DFT results

[SevenNet-0 (machine-learned potential)] Al8As3PSb4 (C2): incompressibility = 62 GPa
[rVV10] NbPo2H (R3m, #160): incompressibility = 44 GPa
[DFT-PBEsol] CsK2InBr4 (I4/mmm): incompressibility = 16 GPa
[MACE-MPA-0 (machine-learned potential)] ZnRhZrMg (F-43m, #216): incompressibility = 104 GPa
[PET-OMAD-S (machine-learned potential)] Sc2In2Al3N7 (R-3m): incompressibility = 218 GPa
[SevenNet-0 (machine-learned potential)] Sn5Si4Ge (Cm): incompressibility = 54 GPa
[HSE06+D3(BJ)] U2SO3Cl4 (R3m, #160): incompressibility = 27 GPa
[DFT-PBEsol] Co3RhLa2As4 (P-4m2, #115): incompressibility = 144 GPa
[MACE-MPA-0 (machine-learned potential)] Rh3Mn2La2B4 (Fmmm, #69): incompressibility = 145 GPa
[DFT-PBEsol] Au2RhSr8 (C2/m, #12): incompressibility = 23 GPa
[DFT-PBEsol] Rh8Nb (I4/mmm, #139): incompressibility = 284 GPa
[DFT-PBEsol] Ti2HfC2N (I4mm, #107): incompressibility = 264 GPa
[DFT-PBEsol] Ga3InN2As2 (Cm, #8): incompressibility = 85 GPa
[DFT-PBEsol] NiPdPtFe (R3m, #160): incompressibility = 222 GPa
[DFT-PBEsol] Rb2ZrCl6 (rubidium hexachlorozirconate) (I4/m, #87): incompressibility = 10 GPa
[SevenNet-0 (machine-learned potential)] Al5PdRh4 (P4/mmm, #123): incompressibility = 192 GPa
[DFT-r2SCAN] AlGaIn2O6 (R-3, #148): incompressibility = 170 GPa
[PET-OMat-S (machine-learned potential)] GaMnMg2N4 (Pmn2_1, #31): incompressibility = 134 GPa
[DFT-r2SCAN] RhIrHf2As2 (P-4m2, #115): incompressibility = 173 GPa
[SevenNet-0 (machine-learned potential)] GaAl2Li3O6 (C2/m, #12): incompressibility = 127 GPa
[DFT-r2SCAN] GaAlZnSe2S2 (P222, #16): incompressibility = 55 GPa
[MACE-MPA-0 (machine-learned potential)] Ni3PdCu (Cmcm): incompressibility = 173 GPa
[SevenNet-0 (machine-learned potential)] Sc3NdO8 (Cm, #8): incompressibility = 128 GPa
[EAM (force field)] Al2Cu8Pt3Co (Pm, #6): incompressibility = 130 GPa